Simulation summary

## CsUSe2F (P21/m)
r2SCAN+rVV10 results
highest spin moment in any atom-centred sphere: 1.61 μ_B